Calculated properties

crystal	symmetry	method	result
Rh4GaAs	Pmc21	r2SCAN	number of 4s electrons per arsenic atom in filled states 1.5; centre of gravity of the occupied As 4s states with respect to the Fermi energy -12.74 eV; number of 4p electrons per arsenic atom in filled states 3.2; centre of gravity of the occupied As 4p states with respect to the Fermi energy -5.52 eV
PtAgO$_{2}$	P2/m	HSE06	computed E$_{g}$ 1.66 eV
InZn$_{2}$Pt$_{2}$PdZr$_{3}$	Amm2	r2SCAN	number of 3d electrons per zinc atom in filled states 9.9; centre of gravity of the occupied Zn 3d states with respect to the Fermi energy -7.23 eV; number of 5s electrons per indium atom in filled states 1.2; centre of gravity of the occupied In 5s states with respect to the Fermi energy -6.25 eV; number of 5p electrons per indium atom in filled states 2.5; centre of gravity of the occupied In 5p states with respect to the Fermi energy -2.96 eV
Y2RhAl8	P4/mmm	r2SCAN	ρλ along the worst axis 32.2 ×10⁻¹⁶ Ω m²